Calculations on Cs3VF8 (P63mc) with r2SCAN yield a ΔH_f of -3.00 eV atom⁻¹. Calculations on Ag2ZnF8 (P4/mcc, #124) with r2SCAN yield a ΔH_f of -1.54 eV atom⁻¹.